formula  space group  case  method  remark  result
Tl2PbTeCl2  I4/mmm  -  HSE06  -  assured electron density-of-states effective mass (HSE06) 0.52 mₑ; smallest vertical energy difference, up to 5 eV, between the electron band and the next band near the conduction band edge in HSE06 0.63 eV
trigonal (SF3)(BF4) (trifluorosulfonium tetrafluoroborate)  P3m1  -  HSE06  -  calculated band gap 7.32 eV
orthorhombic Zr9S  Fddd  wavelength: 633, thickness: 10  r²SCAN, for the best-conducting or the mean polarisation  above a zero of ε1 at 0.37 eV that is too damped to count  lowest plasmon energy ħω_p (highest-conductivity or averaged polarization) 17.38 eV
rhombohedral ordered Mg0.5Cd0.5S  R3m  -  HSE06+D3  -  calculated smallest direct band-gap energy E_g,dir 2.71 eV; D_calc 4.03 g cm⁻³; energy above the convex hull of competing phases 115 meV per atom
Na2Pd5P3  C2/c  (021) surface  r²SCAN  -  surface energy σ 0.63 J/m^2
monoclinic Sc3AsSe2  C2/c  -  r²SCAN  -  magnetic moment 0.00 Bohr magnetons per atom
orthorhombic GaAsHBr  Pmn2_1  -  r²SCAN+rVV10  -  magnetic moment 0.00 Bohr magnetons per atom
orthorhombic RhVO4 (rhodium vanadate)  Imma  -  r²SCAN+U  -  bulk modulus 157 GPa
triclinic Zr4O7(O2)  P1  -  G0W0 from r²SCAN  -  calculated G0W0 band gap used for the scissor correction of the spectrum 5.45 eV; calculated QP gap at the G0W0 level 5.45 eV
tetragonal PtInTaO6  P4_2nm  -  DD-r²SCANH with spin-orbit coupling  -  lowest direct band-to-band transition energy minus band gap in DD-r2SCANH 0.24 eV
tetragonal CrMnSi4  P4/mmm  -  r²SCAN  -  bulk modulus 205 GPa
monoclinic GaAlSe3  Cc  -  r²SCAN+rVV10  -  bulk modulus 38 GPa